DFT results

formula  space group  case  method  remark  result
Ca4BiSbS  I4mm  electron carriers  r²SCAN+SOC  The undoped crystal's own electrons and holes change the coefficient by 10 μV/K or more up to 10¹⁸ per cm³ at 900 K, and the second set's often at heavier doping and lower temperature too. Those values hang on the gap, and on giving electrons and holes the same relaxation time. r2SCAN usually makes a gap too narrow. HSE06 gives these bands a gap of 1.03 eV  S at carrier concentration 1e+18 cm⁻³ and T = 600 K -546 μV/K; S at carrier concentration 1e+19 cm⁻³ and T = 600 K -354 μV/K; S at carrier concentration 1e+20 cm⁻³ and T = 600 K -193 μV/K; S at carrier concentration 1e+21 cm⁻³ and T = 600 K -74 μV/K
PbSeO3  P21/m  electrons  r²SCAN+SOC  -  S at carrier concentration 1e+18 cm⁻³ and T = 600 K -554 μV/K; S at carrier concentration 1e+19 cm⁻³ and T = 600 K -357 μV/K; S at carrier concentration 1e+20 cm⁻³ and T = 600 K -175 μV/K; S at carrier concentration 1e+21 cm⁻³ and T = 600 K -79 μV/K
ZnAlON  Pca2_1  valence-band holes  HSE06+SOC  -  S at carrier concentration 1e+18 cm⁻³ and T = 600 K 682 μV/K; S at carrier concentration 1e+19 cm⁻³ and T = 600 K 484 μV/K; S at carrier concentration 1e+20 cm⁻³ and T = 600 K 291 μV/K; S at carrier concentration 1e+21 cm⁻³ and T = 600 K 128 μV/K
Sr2GeO4  Fddd  electron carriers  HSE06+SOC  -  S at carrier concentration 1e+18 cm⁻³ and T = 600 K -467 μV/K; S at carrier concentration 1e+19 cm⁻³ and T = 600 K -273 μV/K; S at carrier concentration 1e+20 cm⁻³ and T = 600 K -106 μV/K
C4H7ClN2Na2O4S  Imma  valence-band holes  r²SCAN+SOC  -  S at carrier concentration 1e+18 cm⁻³ and T = 600 K 708 μV/K; S at carrier concentration 1e+19 cm⁻³ and T = 600 K 510 μV/K; S at carrier concentration 1e+20 cm⁻³ and T = 600 K 311 μV/K; S at carrier concentration 1e+21 cm⁻³ and T = 600 K 109 μV/K
SiS  Cmc21  holes  HSE06+SOC  -  S at carrier concentration 1e+18 cm⁻³ and T = 600 K 544 μV/K; S at carrier concentration 1e+19 cm⁻³ and T = 600 K 348 μV/K; S at carrier concentration 1e+20 cm⁻³ and T = 600 K 163 μV/K; S at carrier concentration 1e+21 cm⁻³ and T = 600 K 47 μV/K
Li6WN4  P42/nmc  holes  r²SCAN+SOC  -  S at carrier concentration 1e+18 cm⁻³ and T = 600 K 726 μV/K; S at carrier concentration 1e+19 cm⁻³ and T = 600 K 528 μV/K; S at carrier concentration 1e+20 cm⁻³ and T = 600 K 334 μV/K; S at carrier concentration 1e+21 cm⁻³ and T = 600 K 164 μV/K
Sr(PF6)F  P-1  valence-band holes  HSE06+SOC  -  S at carrier concentration 1e+18 cm⁻³ and T = 600 K 740 μV/K; S at carrier concentration 1e+19 cm⁻³ and T = 600 K 541 μV/K; S at carrier concentration 1e+20 cm⁻³ and T = 600 K 342 μV/K; S at carrier concentration 1e+21 cm⁻³ and T = 600 K 139 μV/K
HgZn3Se4  Pmn2_1  valence-band holes  r²SCAN+SOC  -  S at carrier concentration 1e+18 cm⁻³ and T = 600 K 586 μV/K; S at carrier concentration 1e+19 cm⁻³ and T = 600 K 390 μV/K; S at carrier concentration 1e+20 cm⁻³ and T = 600 K 211 μV/K; S at carrier concentration 1e+21 cm⁻³ and T = 600 K 82 μV/K
Ba2Y2O5  P4/mmm  valence-band holes  HSE06+SOC  -  S at carrier concentration 1e+18 cm⁻³ and T = 600 K 692 μV/K; S at carrier concentration 1e+19 cm⁻³ and T = 600 K 494 μV/K; S at carrier concentration 1e+20 cm⁻³ and T = 600 K 301 μV/K; S at carrier concentration 1e+21 cm⁻³ and T = 600 K 155 μV/K
Sr2BiInO6  P2_1/c  electron carriers  HSE06+SOC  -  S at carrier concentration 1e+18 cm⁻³ and T = 600 K -475 μV/K; S at carrier concentration 1e+19 cm⁻³ and T = 600 K -280 μV/K; S at carrier concentration 1e+20 cm⁻³ and T = 600 K -112 μV/K
KAlF4  P21/m  electrons  r²SCAN+SOC  -  S at carrier concentration 1e+18 cm⁻³ and T = 600 K -511 μV/K; S at carrier concentration 1e+19 cm⁻³ and T = 600 K -315 μV/K; S at carrier concentration 1e+20 cm⁻³ and T = 600 K -137 μV/K
Ag3Sc3ZrS8  R-3m  electrons  HSE06+SOC  -  S at carrier concentration 1e+18 cm⁻³ and T = 600 K -729 μV/K; S at carrier concentration 1e+19 cm⁻³ and T = 600 K -531 μV/K; S at carrier concentration 1e+20 cm⁻³ and T = 600 K -338 μV/K; S at carrier concentration 1e+21 cm⁻³ and T = 600 K -166 μV/K
NbGa3  I4/mmm  electrons  HSE06+SOC  -  S at carrier concentration 1e+18 cm⁻³ and T = 600 K -1 μV/K; S at carrier concentration 1e+19 cm⁻³ and T = 600 K -1 μV/K; S at carrier concentration 1e+20 cm⁻³ and T = 600 K -3 μV/K; S at carrier concentration 1e+21 cm⁻³ and T = 600 K -3 μV/K
CaCl2·2H2O  Pbcn  electron carriers  HSE06+SOC  -  S at carrier concentration 1e+18 cm⁻³ and T = 600 K -481 μV/K; S at carrier concentration 1e+19 cm⁻³ and T = 600 K -286 μV/K; S at carrier concentration 1e+20 cm⁻³ and T = 600 K -116 μV/K
YBiO4  I4_1/a  valence-band holes  r²SCAN+SOC  The undoped crystal's own electrons and holes change the coefficient by 10 μV/K or more up to 10¹⁸ per cm³ at 900 K, and the second set's often at heavier doping and lower temperature too. Those values hang on the gap, and on giving electrons and holes the same relaxation time. r2SCAN usually makes a gap too narrow. HSE06 gives these bands a gap of 2.52 eV  S at carrier concentration 1e+18 cm⁻³ and T = 600 K 872 μV/K; S at carrier concentration 1e+19 cm⁻³ and T = 600 K 674 μV/K; S at carrier concentration 1e+20 cm⁻³ and T = 600 K 475 μV/K; S at carrier concentration 1e+21 cm⁻³ and T = 600 K 277 μV/K